## amorphous In-Ga-Zn oxide (In:Ga:Zn = 1:1:2), O atom (bonded to 4 In; 3.40 Å from the defect) at interstitial H (charge -1; as a hydroxyl; nearest metals Zn at 2.5 Å, Zn at 2.6 Å, Ga at 2.7 Å, In at 2.9 Å and Zn at 3.0 Å)
LAK on r2SCAN geometries results
remark: such values missed their lab check; a learned potential made the glass; metals trap two of the electrons, and in HSE06 such forms are almost never as stable as charge +1; includes a lasting rearrangement of the glass
NQCC C_Q for ¹⁷O: -2.35 MHz

## the reaction H2O* + O* → 2 OH* on Al/Rh-terminated RhAl(110) precovered with 6.9 Al(CH3) per nm², 1.01 nm² cell
r2SCAN+rVV10//rev-vdW-DF2 results
remark: not checked against measurements; an adsorbed state may be short-lived; the surface itself rearranges; the layer rearranges into a higher form than its reference, and a lower one may exist
reaction energy with each species adsorbed separately: -0.39 eV

## non-crystalline In–Ga–Zn oxide with [In]:[Ga]:[Zn] = 4:2:3, In atom (neighbours O at 2.07, 2.10, 2.17, 2.22 and 2.24 Å; nearest metal In at 3.26 Å; 4.4 Å from the defect) at an O vacancy holding one H (charge 0; as H on metal; the missing O was bonded to 3 In; nearest metals In at 2.0 Å, In at 2.0 Å, In at 2.3 Å, Zn at 2.8 Å and Zn at 3.0 Å)
HSE06 on r2SCAN geometries results
remark: a learned potential made the glass; it may ionize in a larger cell; this form is never the stable one in HSE06
atomic s spin population ρs in the PAW sphere: 0.006 electrons
p contribution to the atom's net spin in its projector augmented-wave (PAW) sphere: 0.000 electrons
on-site d spin population (PAW sphere): 0.000 electrons

## polar orthorhombic ZrO2, Zn incorporated on the Zr sublattice
DD-RSH-CAM results
shortest Zn–O separation, defect charge +2: 1.96 Å
displacement of Zn from the lattice site in charge state +2: 0.42 Å
shortest Zn–O separation, defect charge 0: 1.95 Å
displacement of Zn from the lattice site in charge state 0: 0.32 Å
shortest Zn–O separation, defect charge -2: 2.02 Å
displacement of Zn from the lattice site in charge state -2: 0.21 Å

## H/Ge(001)-(2×1), reaction Si2H6(g) + H* → Si2H5* + H2(g) (exchange with a surface group; the molecule's Si atom gives one of its own H atoms to the leaving group, and takes the surface's) at a surface Sn atom next to Ge, 2.56 nm² slab cell
HSE06-D3(BJ)//r2SCAN+rVV10 results
remark: not checked against measurements
E_ads of the unreacted molecule (negative = bound): -0.53 eV
energy change on going from the separated reactants to the separated products: -0.71 eV
reaction energy excluding product desorption (separated reactants to adsorbed products): -0.79 eV
energy cost of desorbing the gaseous product from the surface: 0.08 eV

## reaction Ti(CH3CH(CH3)O)2* → Ti(CH3CH(CH2)O)(CH3CH(CH3)O)* + H* on Si/Ti-terminated Ti5Si3(0001)
RPBE//rev-vdW-DF2 results
remark: the program warned about an electronic state
activation energy from the adsorbed reactant: 0.85 eV

## C–N bond scission of adsorbed CN to C* and N* on Ir(100)
r2SCAN+rVV10//rev-vdW-DF2 results
remark: not checked against measurements
reaction energy with each species adsorbed separately: -0.06 eV

## the reaction CH2N* → HCN* + H* on Al/Cu-terminated θ-CuAl2(101)
rev-vdW-DF2 results
dTS(C-H), breaking bond: 1.86 Å
TS imaginary mode frequency with a frozen slab (absolute value): 663 cm-1
Q_ads^TS (Bader, net): -2.66 e
ΔE_ZPE‡ for the forward reaction: -0.17 eV